Calculated properties

| Formula | System | Theory | Remark | Result |
|---|---|---|---|---|
| clean (0001) facet of α-phase Al₂O₃ | ordered monolayer of the carboxylic acid C11H5F17O2 (R-COOH → RCOO* + H*, R = 1H,1H,2H,2H-perfluorodecyl, H* on a surface anion) | optB88-vdW on rev-vdW-DF2 geometries | not checked against measurements; a small difference, which magnifies errors; at one density or more, includes a rearrangement of the surface | reaction energy ΔEr per molecule inserted into the monolayer (from 2.56 to 3.41 molecules/nm², negative if downhill) -3.5 eV |
| clean W(110) | inhibitor layer of butanoic acid (bound by nPrCOOH → C4H7O* + O* + ½ H2), 1.48 nm² cell | RPBE//r2SCAN+rVV10 | r2SCAN+rVV10 missed its lab check on layers' densities and losses; the first product reacted further | reaction energy per newly adsorbed molecule as the surface density rises from 4 to 4.7 molecules/nm² 0.87 eV |
| amorphous HfO2 with 6.7 OH per nm² | inhibitor layer of (dimethylamino)trimethylsilane (bound by SiMe3(NMe2) + H* → SiC3H9* + C2H7N), 1.19 nm² cell | HSE06-D3(BJ)//r2SCAN+rVV10 | r2SCAN+rVV10 missed its lab check on layers' densities and losses; one patch of a glass that a learned potential made; sensitive to the site | reaction energy per newly adsorbed molecule as the surface density rises from 0 to 0.8 molecules/nm² -1.08 eV; reaction energy per newly adsorbed molecule as the surface density rises from 0.8 to 1.7 molecules/nm² -1.20 eV; reaction energy per newly adsorbed molecule as the surface density rises from 1.7 to 2.5 molecules/nm² -0.88 eV; reaction energy per newly adsorbed molecule as the surface density rises from 2.5 to 3.3 molecules/nm² -0.58 eV |
| bare TiN(100) surface | ordered monolayer of the amine C12H27N (R-NH2 → RNH2*, R = dodecyl) | optB88-vdW on rev-vdW-DF2 geometries | not checked against measurements; a small difference, which magnifies errors | reaction energy ΔEr per molecule inserted into the monolayer (from 3.20 to 3.74 molecules/nm², negative if downhill) -1.8 eV; reaction energy ΔEr per molecule inserted into the monolayer (from 3.74 to 4.48 molecules/nm², negative if downhill) -2.3 eV |
| amorphous SiO₂ with 4.1 OH/nm² | inhibitor layer of imidazole (bound by imidazole → imidazole*), 1.45 nm² cell | r2SCAN+rVV10 | this method missed its lab check on layers' densities and losses; one patch of a glass that a learned potential made; the slab has a lower form; this layer may not form | reaction energy per newly adsorbed molecule as the surface density rises from 0 to 0.7 molecules/nm² -1.29 eV; reaction energy per newly adsorbed molecule as the surface density rises from 0.7 to 1.4 molecules/nm² -0.93 eV; reaction energy per newly adsorbed molecule as the surface density rises from 1.4 to 2.1 molecules/nm² -0.99 eV; reaction energy per newly adsorbed molecule as the surface density rises from 2.1 to 2.8 molecules/nm² -1.08 eV; reaction energy per newly adsorbed molecule as the surface density rises from 2.8 to 3.4 molecules/nm² -0.94 eV; reaction energy per newly adsorbed molecule as the surface density rises from 3.4 to 4.1 molecules/nm² -0.90 eV |
| amorphous Si₃N₄, surface groups: 4.3 NH₂/nm² + 4.3 NH/nm² | inhibitor layer of 1-octanethiol (bound by OctSH + NH2* → C8H17S* + NH3), 1.16 nm² cell | r2SCAN+rVV10 | this method missed its lab check on layers' densities and losses; one patch of a glass that a learned potential made; the slab has a lower form; this layer may not form | reaction energy per newly adsorbed molecule as the surface density rises from 0 to 0.9 molecules/nm² -0.71 eV; reaction energy per newly adsorbed molecule as the surface density rises from 0.9 to 1.7 molecules/nm² -0.62 eV; reaction energy per newly adsorbed molecule as the surface density rises from 1.7 to 2.6 molecules/nm² -0.36 eV; reaction energy per newly adsorbed molecule as the surface density rises from 2.6 to 3.4 molecules/nm² -0.26 eV; reaction energy per newly adsorbed molecule as the surface density rises from 3.4 to 4.3 molecules/nm² 0.14 eV |
| clean Cu(100) | ordered monolayer of the phosphonic acid C18H39O3P (R-PO(OH)2 → RPO3H* + ½ H2, R = octadecyl) | optB88-vdW on rev-vdW-DF2 geometries | not checked against measurements; a small difference, which magnifies errors | reaction energy ΔEr per molecule inserted into the monolayer (from 3.94 to 4.51 molecules/nm², negative if downhill) -5.1 eV |
| bare Ru(0001) | inhibitor layer of benzoic acid (bound by PhCOOH → C7H5O2* + ½ H2), 1.57 nm² cell | rev-vdW-DF2//r2SCAN+rVV10 | r2SCAN+rVV10 missed its lab check on layers' densities and losses | reaction energy per newly adsorbed molecule as the surface density rises from 0 to 0.6 molecules/nm² -3.08 eV; reaction energy per newly adsorbed molecule as the surface density rises from 0.6 to 1.3 molecules/nm² -3.09 eV; reaction energy per newly adsorbed molecule as the surface density rises from 1.3 to 1.9 molecules/nm² -3.12 eV; reaction energy per newly adsorbed molecule as the surface density rises from 1.9 to 2.5 molecules/nm² -0.93 eV |
| clean Mo(110) | ordered monolayer of the sulfonic acid C12H26O3S (R-SO3H → RSO3* + ½ H2, R = dodecyl) | rev-vdW-DF2 | not checked against measurements; a small difference, which magnifies errors | reaction energy ΔEr per molecule inserted into the monolayer (from 3.58 to 4.09 molecules/nm², negative if downhill) -3.8 eV; reaction energy ΔEr per molecule inserted into the monolayer (from 4.09 to 4.77 molecules/nm², negative if downhill) -3.7 eV |
| bare Cu₂O(111) surface | ordered monolayer of the sulfonic acid C18H38O3S (R-SO3H → RSO3* + H*, R = octadecyl, H* on a surface anion) | BEEF-vdW on rev-vdW-DF2 geometries | not checked against measurements; a non-stoichiometric surface may be more stable; a small difference, which magnifies errors; at one density or more, not every molecule is bonded to the surface; at one density or more, protons moved, so the layer isn't quite the equation's product; at one density or more, includes a rearrangement of the surface | reaction energy ΔEr per molecule inserted into the monolayer (from 3.23 to 4.84 molecules/nm², negative if downhill) -1.0 eV |